Task: estimate the HSE06 on r2SCAN geometries result for an O vacancy (charge +1; the missing O was bonded to 3 In and 1 Ga; nearest metals In at 1.8 Å, Ga at 2.0 Å, In at 2.5 Å, In at 2.6 Å and Zn at 3.2 Å) in InGaZnO4 (amorphous, low density, 5.53 g/cm³) (remark: not checked against measurements; a learned potential made the glass; this form is never the stable one in HSE06).
Answer: standard deviation of the complete electron paramagnetic resonance line shape from hyperfine coupling to indium, gallium and hydrogen nuclei 207.5 mT, root-mean-square width of the entire electron spin resonance spectrum arising from indium, gallium and hydrogen hyperfine interactions (neglecting the nucleus that broadens it most) 28.8 mT and spin participation ratio (as a fraction of a cell of about 170 atoms) 0.051